* Co substituting for Al at the Σ3 (112)[11̄0] symmetric tilt grain boundary in IrAl with the CsCl structure, preferred segregation site, areal solute density 1/0.88 nm⁻²: r²SCAN shortest Co-Al distance from the solute 2.44 Å, shortest Co-Ir distance from the solute 2.61 Å, Bader charge of the Co solute 0.22 e, Hirshfeld magnetic moment of the Co solute 1.84 μB, Voronoi volume of the Co solute 14.1 Å³